Formula & Case & Theory & Remark & Coverage-induced shift of the transition-state energy from its clean-surface value, both relative to the gas phase [eV] \\
\hline
reaction Ir(EtCp)(cod)* → Ir(cyclo[CCH2CH2CHCHCH2CH2CH])(EtCp)* + H* on Ir(211) precovered with 7.7 O per nm² & 1.82 nm² cell, cod: 1,5-cyclooctadiene & rev-vdW-DF2 & this method missed its lab check on clean surfaces' barriers; the barrier may be too high, as the path starts above the reactants' lowest state; the clean surface was searched harder than the layer; it binds differently on the clean surface & 3.85 \\